First-principles data

TiNb2MoSi8 (C222, #21) was studied in SCAN (remark: doubtful: it includes the strain energy of another functional's geometry), where its formation energy equals -0.46 eV per atom.